Simulation summary

Compound; Space group; Case; observed; Method; Remark; Result
B2 AgLi; -; -; a = 3.17 Å (β, CsCl type, 298 K); RPBE; -; lattice parameter a 3.240 Å
unmodified α-Al2O3(0001) surface; -; reaction Al* + 3 HCl(g) + 2 PMe3(g) → Al vacancy holding 3 H + AlCl3(PMe3)2(g) at a top Al atom (originally bonded to 3 O), A = 1.37 nm² per surface cell; -; r²SCAN+rVV10; not checked against measurements; ΔE_rxn per atom removed (overall reaction) -3.90 eV
hydroxylated monoclinic HfO2 (-111) facet with 2.3 terminal OH and 2.3 μ-OH groups per nm²; -; F atom (bonded to 2 Hf of the surface) of reacted ClF3 (split into ClF2 (on Hf) and F (on Hf)), adsorbate coverage of 0.76 per nm²; -; PBEsol ΔSCF on r²SCAN+rVV10 geometries; "its lab check passed, but had no case like this; other products may be lower"; F 1s binding energy (referenced to the vacuum level of the adsorbate-free surface, calibrated to one measured line) 689.84 eV
CF4 adsorbed on bare θ-TaN(0001), ending in Ta; -; coverage 1.12 per nm², intact; -; r²SCAN+rVV10; the surface is metastable, as it has a lower form; "surface deformation energy 0.00 eV; distortion energy of the adsorbate, E_dist,ads 0.00 eV; interaction energy of the deformed adsorbate and surface -0.20 eV; non-local van der Waals contribution to the adsorption energy -0.16 eV; change in zero-point vibrational energy on adsorption 0.01 eV; largest harmonic wavenumber of the adsorbed species 1244 cm⁻¹"
ruthenium monoaluminide; Pm-3m; antisite disorder, long-range order parameter S = 0.00, with 1 fully ordered and 0 fully disordered; -; DFT-PBEsol; a cell changed shape, which a film might not allow; "typical Al–Al NN distance 2.63 Å; typical nearest-neighbor distance from Al to Ru 2.53 Å; typical Ru–Ru NN distance 2.64 Å"
zinc-blende cadmium monosulfide; -; Mo_i; -; DFT-HSE06; -; "Mo–S nearest-neighbour bond length for charge +4 2.31 Å; Mo–S nearest-neighbour bond length for charge +3 2.63 Å; Mo–S nearest-neighbour bond length for charge +2 2.61 Å; Mo–S nearest-neighbour bond length for charge +1 2.49 Å"
the reaction Ru(C2H5)Cp(CO)2(g) + 2 CH3OH(g) → Ru(s) + 7/2 C2H4(g) + 2 HCHO(g) + 2 CO(g); -; -; -; r²SCAN+rVV10//rev-vdW-DF2; this method missed its lab check, putting depositions too far uphill; "ΔE_elec of reaction 5.42 eV; reaction free energy ΔG(T = 200 °C, p_i = 1 bar for each gas) 1.63 eV; reaction free energy ΔG(T = 300 °C, p_i = 1 bar for each gas) 0.94 eV; reaction free energy ΔG(T = 400 °C, p_i = 1 bar for each gas) 0.26 eV"
zinc-blende AlP; F-43m; interstitial Na, in the growth that favours it most, with chemical potentials relative to the elements of -0.32 eV for Na; -; r²SCAN with HSE06 band edges + a hydrogenic model with r²SCAN's band mass; "a lower state may be missing; not checked against measurements"; ΔE_f(q = 0) with the Fermi energy at the VBM 2.39 eV
low-density a-InGaZnO4 (ρ = 4.75 g/cm³); -; "O atom (neighbours Ga at 1.82 Å (which has 3 O), Ga at 1.84 Å (4 O), In at 2.27 Å (5 O); 3.22 Å from the defect) at an O vacancy (charge +1; the missing O was bonded to 1 In, 2 Ga and 1 Zn; nearest metals Ga at 1.9 Å, Ga at 2.1 Å, In at 2.3 Å, Zn at 2.5 Å and Ga at 2.9 Å)"; -; DFT-r2SCAN; "not checked against measurements; a learned potential made the glass; this form is never the stable one in HSE06"; "contact hyperfine parameter for O-17 -63.6 MHz; oxygen-17 principal hyperfine parameter A of smallest magnitude -51.8 MHz; ¹⁷O HFC tensor principal value of intermediate magnitude -52.8 MHz; principal ¹⁷O hyperfine coupling constant of largest magnitude -86.0 MHz"
pair of neutral I and Xe atoms in vacuum; -; lowest state found, a positive value means Xe is the positive end of the dipole; -; scalar-relativistic r²SCAN; -; "μ at 0.35 Å separation 0.22 D; μ at 0.4 Å separation 0.26 D; μ at 0.45 Å separation 0.10 D; μ at 0.5 Å separation -0.14 D; μ at 0.6 Å separation 0.29 D; μ at 0.7 Å separation -0.03 D"
Au; Fm-3m; Pt on Au's site at the intrinsic stacking fault on (111); -; r²SCAN (VASP); this method missed its lab check; change in fault energy per 1% of sites, estimated for a dilute random solid solution 3.1 mJ/m²
AlN in the flat-layer P6_3/mmc-type hexagonal structure (planarity imposed), 8.33% of cation sites occupied by Lu; -; film constrained in plane to the (0001) net of the wurtzite phase, equibiaxial strain +3%, alloy modeled by one Al44Lu4N48 SQS; -; DFT (LDA); not checked against measurements; energy above the wurtzite film 160.9 meV per formula unit
tBuOH adsorbed on bare Mo(110); -; molecular adsorption, coverage 0.89 nm⁻²; -; r²SCAN+rVV10; -; "net atoms-in-molecules (Bader) charge on the adsorbate -0.08 e; work function change upon adsorption -1.17 eV"
4H-carborundum; -; Cr_Si, 4H polytype, charge -1, spin 3/2, on the quasi-cubic site of Si, about Cs symmetry, nucleus: C with 3 Si at 1.85 to 1.86 Å and 1 Cr at 2.02 Å, 2.02 Å from the atom with the most spin; -; DD-PBE0 on HSE06 geometries; -; "carbon-13 contact hyperfine coupling -15.7 MHz; ¹³C anisotropic hyperfine parameter b (A∥ = a + 2b) 0.59 MHz; spin-up minus spin-down electron count in the atom's Voronoi cell -0.024 electrons"
clean TiN(100) surface; -; pyrrole adsorbed, slab cell with a surface area of 1.16 nm²; -; rev-vdW-DF2//r²SCAN+rVV10; not checked against measurements; non-dissociative adsorption energy (negative if bound) -0.67 eV
the reaction CH2CO* + O* → CHCO* + OH* on Ir(111); -; -; -; optB88-vdW//rev-vdW-DF2; not checked against measurements; ΔE_r (each adsorbed species calculated separately) 0.03 eV
Al3Pt2; P-3m1; Pt on Al's site paired with one Al vacancy; -; RPBE + transition-state theory with r²SCAN vibrations; "the same calculation in r2SCAN missed its lab check on diffusion in compounds; its lowest form is 2 × Al vacancy plus Pt interstitial; a lower path may exist"; log10 of the defect diffusion coefficient along the c axis in cm²/s at 300 °C -11.7
unimolecular gas-phase decomposition of AlCl2(NH3) to AlCl2 + NH3; -; -; -; B2GP-PLYP-D3(BJ)//ωB97X-D3(BJ); not checked against measurements; BDE at 0 K 1.15 eV
(benzene)(1,3-cyclohexadiene)ruthenium adsorbed on hydroxylated anatase TiO2(001), with 4.7 terminal OH per nm²; -; coverage 0.78 per nm², intact; -; HSE06-D3//r²SCAN+rVV10; "not checked against measurements; the real surface's reconstruction is left out"; energy of adsorption, negative when adsorption is favorable -1.00 eV
molecular O2 interstitial defect in amorphous InZnO (In/Zn = 2/1); -; charge -1, as a superoxide ion, with O bonded to In at 2.39 Å, In at 2.48 Å, and O bonded to In at 2.36 Å, In at 2.61 Å; -; DFT-r2SCAN; "a learned potential made the glass; in a larger cell the conduction band may take its electrons"; "d_O–O 1.323 Å; highest harmonic vibrational frequency of the defect atoms (host fixed) 1157 cm⁻¹; mean Bader atomic charge Q_B of the specified O atoms -0.42 e"
c-diindium trioxide; -; Fe_In, S6 In site, q = 0, 5 unpaired spins, 1×10²⁰ defects/cm³; -; HSE06 (partly with r²SCAN force constants) + T-matrix and Boltzmann transport; "the same calculation in r2SCAN missed its lab check; leaves out scattering by the defect's spin or reorientation"; "lattice thermal conductivity (T = 300 K, boundary mean free path Λ_b = 20 nm) 3.71 W/m-K; lattice thermal conductivity (T = 300 K, boundary mean free path Λ_b = 100 nm) 6.09 W/m-K; lattice thermal conductivity (T = 300 K, boundary mean free path Λ_b = 1000 nm) 10.1 W/m-K"
a-InGaZnO (In:Ga:Zn = 2:1:3); -; O atom (bonded to 1 In and 3 Zn at 2.00 to 2.14 Å), pristine, quenched model 2; -; r²SCAN with semicore states; "such values missed their lab check; a learned potential made the glass; the sign means little, as η is near 1"; nuclear quadrupole coupling constant C_Q of ¹⁷O -1.79 MHz
Si-site vacancy at the Lu/Si-terminated surface of the CrB-type LuSi(001) slab; -; unreconstructed; -; r²SCAN + transition-state theory with r²SCAN vibrations; "this method missed its lab check on pure metals' adatoms; may include the magnetism of the slab's underside; uses lower magnetic states in which it wasn't relaxed; this ideal face wouldn't be stable in equilibrium"; "log10 of the defect diffusion coefficient in cm²/s at 300 °C perpendicular to [100] -20.9; log₁₀ δD (surface mass transport, cm³/s, 100 °C, across [100], stoichiometric) -53.3; log₁₀ δD (surface mass transport, cm³/s, 300 °C, across [100], stoichiometric) -37.8; log₁₀ δD (surface mass transport, cm³/s, 400 °C, across [100], stoichiometric) -33.5"
AlMe2Cl adsorbed on AlN(0001), with NH2 on three in four of the top Al atoms and NH3 on the rest; -; molecular adsorption, coverage 1.00 nm⁻²; -; RPBE-D3//r²SCAN+rVV10; "not checked against measurements; the slab has an unscreened polarization field"; E_ad with ½ E([AlMe2Cl]2) as the gas-phase reference -0.74 eV
the gas-phase oxidative addition RhCl(CO) + H2 → RhH2Cl(CO); -; -; -; transition-state theory with Eckart tunneling on PW6B95-D3(BJ)//ωB97X-D3(BJ); "the same calculation in ωB97M-V missed its lab check on rates; spin-contaminated; needs a change of spin, so may be far slower; may be far slower at low pressure"; "log10 k (k in cm³ molecule⁻¹ s⁻¹, 100 °C, singlet path, high-pressure limit) -11.3; log10 k (k in cm³ molecule⁻¹ s⁻¹, 200 °C, singlet path, high-pressure limit) -10.7; log10 k (k in cm³ molecule⁻¹ s⁻¹, 300 °C, singlet path, high-pressure limit) -10.3; log10 k (k in cm³ molecule⁻¹ s⁻¹, 400 °C, singlet path, high-pressure limit) -10.0"
gas-phase reaction Mo(PhEt)2 → Mo(PhEt) + PhEt; -; PhEt: ethylbenzene; -; a collision-limit estimate on PBE0-D3(BJ) with Lindemann falloff; not checked against measurements; log k upper limit (base 10, k in s⁻¹) at 300 °C and 100 Pa N2 -11.1
the aqueous cleavage of the Sb-O bond of Sb(OH)2-OSb(OH)2 (a cluster model of the native oxide of a III-V compound of Sb) by acid hydrolysis with H3O⁺; -; 3 further explicit waters, etchant at 1 mol/L, associative path; -; r²SCAN-D4/SMD//B3LYP-D4; "this method missed its lab check; probably too high, as the hydronium must stay beside the bond"; ΔG of the product complex vs. separated reactants (25 °C) 14.3 kJ/mol
amorphous SiO2 with 4.1 OH per nm²; -; "O atom (in CO2; bonded to C) of reacted CO2 (inserted into a surface Si-O bond), coverage 0.69 per nm²"; -; HSE06 ΔSCF on r²SCAN+rVV10 geometries; "not checked against measurements; one small patch, and a learned potential made the glass; the surface is metastable, as it has a lower form; other products may be lower"; ΔBE(O 1s) vs. O bonded to C in CO2(g) -3.00 eV
ZrCuSi; Pnma; r2SCAN structure, axes b < a < c; -; PBEsol + Boltzmann transport with a constant mean free path; the same calculation in r2SCAN missed its lab check; "ordinary R_H (B ∥ a, B → 0, 295 K) 3.77 ×10⁻¹⁰ m³/C; low-field ordinary Hall constant at 295 K for a field applied along the b direction (positive if hole-like) 4.05 ×10⁻¹⁰ m³/C; normal Hall coefficient at 295 K in a weak magnetic field parallel to c (negative for n-type conduction) 1.10 ×10⁻¹⁰ m³/C; direction-averaged ordinary low-field Hall coefficient R_H at 295 K (negative for electrons) 2.97 ×10⁻¹⁰ m³/C"
fluorinated silicate glass (SiOF) containing 7 at.% F (Si36F8O68 cell); -; one NO molecule, TS structure at one cell's bottleneck, ring: 9 Si and 9 O, center to nearest atom of undisturbed glass: 1.58 Å, shortest contact: N–F 2.38 Å; -; r²SCAN+rVV10; "the glass is a bond-switching model; the search can miss sites where the gas takes an electron or reacts; a lower path may be missing"; "highest harmonic vibrational wavenumber of the guest in the rigid glass 1990 cm⁻¹; 2nd highest guest harmonic frequency in the frozen-host approximation 280 cm⁻¹; harmonic wavenumber ν̃ of the 3rd highest guest mode in a rigid glass matrix 270 cm⁻¹; ω_harm of the guest (4th highest mode, fixed host) 190 cm⁻¹; ω_harm of the guest (5th highest mode, fixed host) 110 cm⁻¹"
CoSi2; Fm-3m; free-standing 1.04 nm diameter [100] nanowire, 36 atoms per repeat, as Co12Si24, 300 K, current along the wire; -; PBEsol on rescaled r²SCAN geometries; not checked against measurements; "conductance in the ballistic limit (Fermi energy shifted by -0.2 eV) 3.77 G₀; conductance in the ballistic limit (Fermi energy shifted by -0.1 eV) 4.06 G₀; conductance in the ballistic limit (Fermi energy shifted by +0.1 eV) 4.97 G₀; conductance in the ballistic limit (Fermi energy shifted by +0.2 eV) 4.70 G₀"
the Σ17 (223)[1-10] symmetric tilt grain boundary in fcc Ag; -; -; -; DFT-r2SCAN; "not checked against measurements; a lower structure may exist"; work of decohesion to relaxed, pristine free surfaces 1.61 J/m2